(112̄1) NiRhGe surface in P6̄2m by RPBE (remark: on the NiGe side of (11−21), nearest to Ni) → RPBE dissociative adsorption energy of CH₄ (adjacent fragments) 0.43 eV
NC-Si-NH-Si(O)-H dimer configuration (ε = −1%) by PBE → steric and strain contribution to the energy 1.04 eV per dimer, ionization energy E_I 5.97 eV
Mg₃Ir₄Ga₈ in Pm3̄m by r2SCAN → magnetization M 0.00 Bohr magnetons per atom
Pr₂FeAl₄Si₂ in I4/mmm by r2SCAN → heat of formation -0.49 eV per atom
(112) NbPt₂ surface in Immm by PBE → surface formation energy 2.21 J/m2
La3Pd4 in R-3, interstitial H by r2SCAN → binding energy of a single interstitial H atom 0.23 eV, ΔV on adding one H atom 4.0 Å3, H-induced change in net cell magnetic moment (one atom added) 0.00 μ_B
YAcSe2 in R-3m by r2SCAN → heat of formation -2.07 eV per atom
La₂AuSi in Amm2 by r2SCAN → ρ 7.64 g/cm^3, cohesive energy (E_coh) 4.81 eV per atom, total density of states (TDOS) at E_F 0.835 per eV per atom